DFT results

DD-r2SCAN run on HfO2 (space group Pca21), vacancy of O, on the O site with 4 Hf neighbours at a mean 2.18 Å, net spin 0 μB at charge 0 and 1 μB at charge -1 (remark: such values missed their lab check) finished: vertical emission energy if radiative (electron capture at charge 0) = 0.30 eV, vertical photoionization energy (electron release from charge -1) = 2.02 eV, vertical emission energy if radiative (hole capture at charge -1) = 4.85 eV, vertical photoionization energy (hole release from charge 0) = 6.57 eV